DFT results

According to r2SCAN, Rb₂SiH₆ (Fm3̄m, cubic) (lattice fixed to that of Cs₂SiH₆) has a bulk elastic modulus of 9 GPa.